Computed values

According to PBEsol's bands and phonons, by Fröhlich's formula, CsCl-type CsI [Pm-3m] has a dimensionless Fröhlich electron–phonon coupling for the carrier type with the stronger coupling of 6.6.
According to PBEsol's bands and phonons, by Fröhlich's formula, NaCl-type barium monoxide has a dimensionless Fröhlich electron–phonon coupling for the carrier type with the stronger coupling of 4.6.